Crystal; Symmetry; Functional; ε(0); measured
antiperovskite BiCa3N; -; r²SCANh; 22.6; -
N3TaZn2; Cmc2_1; hybrid DFT (HSE06); 11.8; -
Ni4O8Sr; R-3m; r²SCAN+U, with HSE06's ε∞; 10.0; -
Mn2O5V; C2/c; r²SCAN+U, with PBEsol+U's ε∞; 16.4; -
LuAsO4; I41/amd; DFT (r2SCAN); 9.6; -
GaLuO4Zn; P2/m; r²SCANh; 12.6; -
MgO5Zr2; Cmcm; DFT (r2SCAN); 13.2; -
HgIn2Se4; I-4; r²SCAN+rVV10; 12.6; -
Ga2HgSe2; R-3m; r²SCAN+D4; 8.9; -
Mn9O16Zn3; P-4m2; r²SCAN+rVV10, with HSE06's ε∞; 11.1; -
Cd3MgTe4; Amm2; r²SCANh; 9.4; -
beta-Gd2Mo3O12; P-42_1m; r²SCAN, with HSE06's ε∞; 8.4; Gd2Mo3O12 (Pba2): static permittivity 9.5 (298 K, constant strain (clamped), at 1 kHz)